Within HSE, CsKPdCl4 (space group Pmmm, no. 47) (+3% biaxial strain in the (001) plane) is found to have a calculated Eg of 3.28 eV. CuNi4AlP (space group P4/mmm) was studied in HISS, where its calculated Eg equals 0.00 eV.